Computed values

| Formula | Case | Method | E_HOMO of the slab (vs. vacuum level) [eV] | E_LUMO − E_vac of the slab [eV] |
|---|---|---|---|---|
| hydroxylated α-cristobalite SiO₂(101) (4.9 single silanols/nm²) after adsorption of 0.6 HF/nm² | surface unit cell of 1.63 nm² | r²SCAN+rVV10 | -8.17 | -1.69 |